Task: estimate the r2SCAN result for orthorhombic PtCoCuS₄ (space group Imma).
Answer: modulus of rigidity (G) 58.5 GPa, Young's modulus E 151 GPa, lateral contraction ratio ν 0.29, volumetric mass density 6.47 g/cm³, bulk modulus of elasticity 119 GPa and elastic anisotropy index Aᵁ 0.05

Q: What does r2SCAN+U give for triclinic MgCr₂Sb₂P₄O₁₆ (space group P1̄)?
A: The modulus of rigidity (G) is 28.4 GPa, the Young's modulus E is 73.1 GPa, the lateral contraction ratio ν is 0.29, the volumetric mass density is 3.66 g/cm³, the bulk modulus of elasticity is 52.8 GPa and the elastic anisotropy index Aᵁ is 1.3.

Task: estimate the r2SCAN+rVV10 result for orthorhombic Te₂SO₇ (space group Pmn2₁).
Answer: modulus of rigidity (G) 24.7 GPa, Young's modulus E 62.6 GPa, lateral contraction ratio ν 0.27, volumetric mass density 4.85 g/cm³, bulk modulus of elasticity 37.9 GPa and elastic anisotropy index Aᵁ 0.86
When it is measured, the density is 4.61 g/cm³ (calculated from X-ray cell).

Q: What does r2SCAN+rVV10 give for tetragonal MnMg₄Te₅ (space group I4̄)?
A: The modulus of rigidity (G) is 12.9 GPa, the Young's modulus E is 34.8 GPa, the lateral contraction ratio ν is 0.35, the volumetric mass density is 3.98 g/cm³, the bulk modulus of elasticity is 39.5 GPa and the elastic anisotropy index Aᵁ is 0.95.

Task: estimate the r2SCAN+rVV10 result for monoclinic TaTiS₄ (space group C2/m).
Answer: modulus of rigidity (G) 33.5 GPa, Young's modulus E 80.8 GPa, lateral contraction ratio ν 0.21, volumetric mass density 5.10 g/cm³, bulk modulus of elasticity 35.8 GPa and elastic anisotropy index Aᵁ 4.4

Task: estimate the r2SCAN+rVV10 result for tetragonal AgCs₅O₂Se (space group P4/mmm).
Answer: modulus of rigidity (G) 8.4 GPa, Young's modulus E 22.5 GPa, lateral contraction ratio ν 0.34, volumetric mass density 4.46 g/cm³, bulk modulus of elasticity 22.6 GPa and elastic anisotropy index Aᵁ 1.0

Q: What does r2SCAN give for SrSc2(SeO3)4 (space group P-1)?
A: The modulus of rigidity (G) is 22.6 GPa, the Young's modulus E is 58.3 GPa, the lateral contraction ratio ν is 0.29, the volumetric mass density is 3.95 g/cm³, the bulk modulus of elasticity is 41.9 GPa and the elastic anisotropy index Aᵁ is 2.1.

Q: What does r2SCAN+rVV10 give for monoclinic B₂TeO₅ (space group C2/c)?
A: The modulus of rigidity (G) is 11.1 GPa, the Young's modulus E is 29.0 GPa, the lateral contraction ratio ν is 0.30, the volumetric mass density is 3.65 g/cm³, the bulk modulus of elasticity is 16.7 GPa and the elastic anisotropy index Aᵁ is 9.8.

Task: estimate the r2SCAN result for cubic PtRuNb₆ (space group Pm3̄).
Answer: modulus of rigidity (G) 99.4 GPa, Young's modulus E 259 GPa, lateral contraction ratio ν 0.30, volumetric mass density 10.3 g/cm³, bulk modulus of elasticity 220 GPa and elastic anisotropy index Aᵁ 0.60

Q: What does r2SCAN give for orthorhombic ZnBaTe₂O₇ (space group Ama2)?
A: The modulus of rigidity (G) is 43.5 GPa, the Young's modulus E is 112 GPa, the lateral contraction ratio ν is 0.29, the volumetric mass density is 6.03 g/cm³, the bulk modulus of elasticity is 79.8 GPa and the elastic anisotropy index Aᵁ is 1.4.

Task: estimate the r2SCAN result for Sr4PtZr3O12 (space group P-1).
Answer: modulus of rigidity (G) 85.2 GPa, Young's modulus E 218 GPa, lateral contraction ratio ν 0.28, volumetric mass density 6.23 g/cm³, bulk modulus of elasticity 166 GPa and elastic anisotropy index Aᵁ 0.17

Task: estimate the r2SCAN result for monoclinic Al₄Zn₂Ti₃ (space group C2/m).
Answer: modulus of rigidity (G) 89.0 GPa, Young's modulus E 214 GPa, lateral contraction ratio ν 0.20, volumetric mass density 4.55 g/cm³, bulk modulus of elasticity 119 GPa and elastic anisotropy index Aᵁ 0.05

Q: What does r2SCAN give for tetragonal VH₂ (space group I4/mmm)?
A: The modulus of rigidity (G) is 64.5 GPa, the Young's modulus E is 165 GPa, the lateral contraction ratio ν is 0.28, the volumetric mass density is 4.44 g/cm³, the bulk modulus of elasticity is 123 GPa and the elastic anisotropy index Aᵁ is 0.60.
Measurements on VH2 (Fm-3m) find a density of 4.51 g/cm³.

Q: What does r2SCAN+U give for trigonal VCeSbO₆ (space group P3̄1c)?
A: The modulus of rigidity (G) is 60.5 GPa, the Young's modulus E is 162 GPa, the lateral contraction ratio ν is 0.34, the volumetric mass density is 5.92 g/cm³, the bulk modulus of elasticity is 164 GPa and the elastic anisotropy index Aᵁ is 0.75.

Task: estimate the r2SCAN+rVV10 result for monoclinic NbSeBr₃ (space group P2/c).
Answer: modulus of rigidity (G) 6.2 GPa, Young's modulus E 16.6 GPa, lateral contraction ratio ν 0.34, volumetric mass density 4.83 g/cm³, bulk modulus of elasticity 16.1 GPa and elastic anisotropy index Aᵁ 13

Task: estimate the r2SCAN+rVV10 result for monoclinic ZrSbSe₄ (space group C2/m).
Answer: modulus of rigidity (G) 17.0 GPa, Young's modulus E 43.4 GPa, lateral contraction ratio ν 0.28, volumetric mass density 5.47 g/cm³, bulk modulus of elasticity 26.4 GPa and elastic anisotropy index Aᵁ 4.7